| formula | symmetry | functional | result |
|---|---|---|---|
| Y2CS | No. 194 | DFT (r2SCAN) | Y–C nearest-neighbor distance 2.53 Å; Y–S nearest-neighbor distance 2.85 Å |
| AuAg3Hf4 | No. 99 | DFT (r2SCAN) | nearest-neighbour spacing d(Ag–Ag) 2.85 Å; Hf–Au nearest-neighbor distance 2.86 Å; Hf–Ag nearest-neighbor distance 2.89 Å |
| Al2EuAs2O7 | No. 155 | DFT (r2SCAN) | Al–O nearest-neighbor distance 1.69 Å; As–O nearest-neighbor distance 1.79 Å; Eu–O nearest-neighbor distance 2.59 Å |
| NiCu3Cs2F10 | No. 2 | r2SCAN+U | Cu–F nearest-neighbor distance 1.85 Å; Ni–F nearest-neighbor distance 1.98 Å; Cs–F nearest-neighbor distance 2.88 Å |
| Zr3NbN | Pm-3m | DFT (r2SCAN) | Zr–N nearest-neighbor distance 2.25 Å; Zr–Nb nearest-neighbor distance 3.18 Å |
| Ce4PAt5 | No. 12 | r2SCAN+rVV10 | Ce–P nearest-neighbor distance 2.80 Å; Ce–At nearest-neighbor distance 3.30 Å |
| NpErBa2S6 | No. 14 | r2SCAN+rVV10 | Np–S nearest-neighbor distance 2.59 Å; Er–S nearest-neighbor distance 2.66 Å; Ba–S nearest-neighbor distance 3.15 Å |
| NpNaK2O4 | No. 10 | r2SCAN+U | Np–O nearest-neighbor distance 1.98 Å; Na–O nearest-neighbor distance 2.39 Å; K–O nearest-neighbor distance 2.64 Å |
| K8Na3Tl13 | R-3m | DFT (r2SCAN) | Na–Tl nearest-neighbor distance 3.16 Å; nearest-neighbour spacing d(Tl–Tl) 3.24 Å; K–Tl nearest-neighbor distance 3.57 Å |
| IrCr4Mo | No. 216 | DFT (r2SCAN) | nearest-neighbour spacing d(Cr–Cr) 2.34 Å; Mo–Cr nearest-neighbor distance 2.77 Å; Cr–Ir nearest-neighbor distance 2.78 Å |
| PdBaSb3 | No. 63 | r2SCAN+rVV10 | Pd–Sb nearest-neighbor distance 2.70 Å; Ba–Sb nearest-neighbor distance 3.64 Å |
| CuPdNi2N | No. 123 | DFT (r2SCAN) | Ni–N nearest-neighbor distance 1.87 Å; Cu–N nearest-neighbor distance 1.95 Å; Pd–Cu nearest-neighbor distance 2.64 Å |
| RbNa2O4 | No. 1 | DFT (r2SCAN) | nearest-neighbour spacing d(O–O) 1.39 Å; Na–O nearest-neighbor distance 2.21 Å; Rb–O nearest-neighbor distance 2.78 Å |
| AgPd3Mg | No. 15 | DFT (r2SCAN) | Mg–Pd nearest-neighbor distance 2.75 Å; Pd–Ag nearest-neighbor distance 2.76 Å |
| In3IrF | No. 65 | r2SCAN+rVV10 | In–F nearest-neighbor distance 2.33 Å; Ir–In nearest-neighbor distance 2.55 Å |
| BiRu2Sc6 | No. 71 | DFT (r2SCAN) | Sc–Ru nearest-neighbor distance 2.55 Å; Ru–Bi nearest-neighbor distance 3.02 Å; Sc–Bi nearest-neighbor distance 3.04 Å |